crystal, space group, system, theory, remark, result
a-InGaZnO4 cooled at a rate of 270 × 10¹² K/s, -, "In atom (bonded to 5 O and 1 H; to 6 O without the defect; 1.93 Å from the defect) at an O vacancy holding two H (charge +2; as one H on metal and a hydroxyl; the missing O was bonded to 2 In and 2 Ga; nearest metals Ga at 1.8 Å, In at 2.0 Å, Ga at 2.4 Å, In at 2.6 Å and In at 3.7 Å)", LAK on r2SCAN geometries, "such values missed their lab check, which had only other elements; a learned potential made the glass", ¹¹⁵In nuclear quadrupole coupling constant (C_Q) -138 MHz
amorphous SiO2 with 4.1 Si-CH3 per nm², -, "N atom (in a molecule with no bond to the surface; bonded to H, N and C; donating an H bond to O) of intact adsorbed benzotriazole, coverage 0.69 per nm²", PBEsol ΔSCF on r2SCAN+rVV10 geometries, "its lab check passed, but had no case like this; one small patch, and a learned potential made the glass", N 1s XPS peak position on a binding-energy scale zeroed at the adsorbate-free surface's vacuum level and calibrated with one measured line 405.44 eV
"aqueous cleavage of the In-O bond of In(OH)2(H2O)-OZn(OH)(H2O)2 (a cluster model of an oxide of In, Ga, Zn or Sn, such as IGZO or ITO) by HF2⁻", -, "plus 3 explicit H2O, etchant conc. 1 M, route beginning with attachment of the incoming group to the metal", ωB97M-V/C-PCM//B3LYP-D4, "this method missed its lab check; includes the metal's uptake of water; the metal may hold too few waters; forms with a further bridge, which can be much lower, were left out", "Gibbs free energy of the reactant complex relative to the separated reactants at 25 °C -25.1 kJ mol⁻¹; G_rel of the 1st TS (forming In–F bond, 25 °C, zero at separated reactants) -6.2 kJ mol⁻¹; ΔG for forming the first intermediate, with the bond unbroken and a new non-water ligand on the metal, from the separate reactants at 25 °C -44.7 kJ mol⁻¹; Gibbs free energy change ΔG on going from the separated reactants to the second TS (In–F bond formation) at 25 °C -27.7 kJ mol⁻¹; Gibbs energy of the 2nd intermediate with respect to the infinitely separated reactants at 25 °C (bond retained, new group other than water coordinated to the metal) -69.7 kJ mol⁻¹; Gibbs free energy of TS3 (2 H transfers) relative to the separated reactants at 25 °C -33.6 kJ mol⁻¹"
reaction AlCpI* → AlI* + (Cp)* on Al-terminated γ-TiAl(110), -, -, rev-vdW-DF2, this method missed its lab check, energy barrier for the surface reaction from the adsorbed initial state 0.38 eV
a free-standing (001) film of 6 cation layers cut from polar orthorhombic (Pca21) HfO2, -, "polar axis c, at +3% biaxial strain, bare, faces named by its polarization as cut", r2SCAN+rVV10, "not checked against measurements; the film left that phase as it relaxed, and what it became depends on the search", average Bader charge per cation in cation layer 1 from the P+ surface 2.57 e; average Bader charge per cation in cation layer 2 from the P+ surface 2.64 e; average Bader charge per cation in cation layer 3 from the P+ surface 2.65 e; average Bader charge per cation in cation layer 4 from the P+ surface 2.65 e; average Bader charge per cation in cation layer 5 from the P+ surface 2.64 e; average Bader charge per cation in cation layer 6 from the P+ surface 2.57 e
the reaction BHOC(CF3)(CHC(CF3)(O))* → hfac* + BH* on Ir(111), -, hfac: hexafluoroacetylacetonate, rev-vdW-DF2, not checked against measurements, ΔE of reaction with adsorbates at infinite separation 0.13 eV
a-Si3N4 with 4.3 NH2/nm² and 4.3 NH/nm², -, "etch step (*N)3Si(NH2) + HCl(g) → (*N)3SiCl + NH3(g) (HCl replacing NH2), reacting Si initially has N nearest neighbors at 1.72, 1.75, 1.77 and 1.77 Å and loses its bond to the one at 1.72 Å, 1.16 nm² cell", HSE06-D3(BJ)//r2SCAN+rVV10, "one patch of a glass that a learned potential made; one site of one small amorphous model; the saddle covers only a later part of the step; the surface is metastable, as it has a lower form", "calculated E_gap (thin slab, incl. surface states, TS) 4.22 eV"
"slab model of the monoclinic ZrO2 (011) surface (P21/c, free-standing, 4 cation layers)", -, zero adsorbate coverage, r2SCAN+rVV10, not checked against measurements, "surface excess stress parallel to the cell edge of length 5.13 Å (positive values indicate tension) -1.90 N/m; τ⊥ (surface stress normal to the 5.13 Å cell edge, tension positive) 1.72 N/m; absolute off-diagonal component of the surface stress tensor, with one axis along the 5.13 Å cell edge 0.44 N/m"
reaction Ru(cymene)(chd)* + O* → Ru(cyclo[CH2CHCHCHCHCH])(cymene)* + OH* on Ru(10-15), -, "chd: 1,3-cyclohexadiene, cymene: p-cymene", harmonic transition-state theory on rev-vdW-DF2, "this method missed its lab check on barriers; the barrier may be far too high, as the path may not begin at the reactant's lowest pose", "log10 of the forward rate constant in s⁻¹ at 200 °C, per site at unit coverages 0.1; log10 of the forward rate constant in s⁻¹ at 300 °C, per site at unit coverages 2.3; log10 of the forward rate constant in s⁻¹ at 400 °C, per site at unit coverages 3.9; log10(k_rev/s⁻¹) at 300 °C, per site at unit coverages 0.5"
"SiH2(NEt2)2 adsorbed on Si(111), with one CH3 on each top Si atom", -, "coverage 0.65 per nm², intact", RPBE-D3//r2SCAN+rVV10, not checked against measurements, binding energy to the surface (negative if bound) -0.53 eV
amorphous Al2O3 with 7.2×10¹⁴ OH/cm², -, "reaction [C5H7O2]* + AlMe2(OiPr) → Me* + [C5H7O2]AlMe(OiPr)* (AlMe2(OiPr) = isopropoxodimethylaluminium) at a full inhibitor layer of acetylacetone (enol) (bound by Hacac + OH* → C5H7O2* + H2O; 3.6 per nm²), 1.11 nm² periodic slab, gas held at 10 Pa", transition-state theory on rev-vdW-DF2//r2SCAN+rVV10, not checked against measurements; a higher saddle may lie on the way; an unconfirmed saddle; one patch of a glass that a learned potential made; the slab has a lower form; with estimated vibrations, "log10 k_fwd (k_fwd in s⁻¹, adsorbed reactant) at 250 °C -9.3"
gaseous IrMeCl3, -, name: trichloro(methyl)iridium, ωB97X-D3(BJ), -, zero-point vibrational energy 1.108 eV; harmonic frequency of the softest vibrational mode 70 cm^-1; highest vibrational frequency in the harmonic approximation 3199 cm^-1
zinc-blende GaAs, -, "silicon on the gallium site, in the q = +1 charge state", DFT (PBEsol), -, onsite force constant Φii of the silicon atom along any direction 11.5 eV/Å²
titanium nitride (TiN), Fm-3m, "freestanding (100) thin film (t = 0.64 nm), 3 atomic layers thick, top surface covered by an ordered fluorine overlayer at 5.6 atoms nm⁻², T = 300 K, current ∥ [001]", PBEsol on rescaled r2SCAN geometries, not checked against measurements, "ballistic Landauer conductance per width 7.04 G₀/nm; ballistic conductance normalised to cross-sectional area 0.864 ×10¹⁵ S/m²; ratio of ballistic conductance per cross-sectional area to that of the bulk 0.763; electrical conductivity normalized to the bulk value for the same constant relaxation time 0.645; G_bal/G_bal,clean along the same crystal direction 0.797"
wurtzite Ga0.75Sc0.25N with B on 8.33% of the cation sites, -, "stress-free, one quasi-random Ga32Sc12B4N48 cell", DFT-LDA, not checked against measurements, lattice parameter a 3.218 Å; unit-cell parameter c 5.084 Å
hafnium zirconium oxide (HfZrO4), Pc, "vacancy-vacancy pair (V_Hf–V_O), polar orthorhombic phase, Hf and Zr in alternate (001) planes, charge -1, spin 1/2, on the O site with 2 Hf and 1 Zr at a mean 2.11 Å, about C1 symmetry, nucleus: Hf with 7 O at 2.06 to 2.25 Å, 3.82 Å from the atom with the most spin", HSE06 hybrid DFT, this charge is never the stable one, Voronoi spin population of the atom 0.003 electrons; atomic d spin population ρd (PAW sphere) 0.002 electrons